First-principles data

DFT-LDA predicts that rhombohedral In2BiSe (space group R-3m, no. 166) has a bulk modulus of 58 GPa.
DFT (PBEsol) predicts that orthorhombic ordered InP0.4As0.6 (space group Imm2, no. 44) has a bulk modulus of 60 GPa.
MACE-MPA-0 (machine-learned potential) gives monoclinic Ba2SrLaO4 (space group C2/m, no. 12) a bulk modulus of 69 GPa.
DFT (PBEsol) gives orthorhombic GaAl2P3 (space group C222_1, no. 20) a bulk modulus of 86 GPa.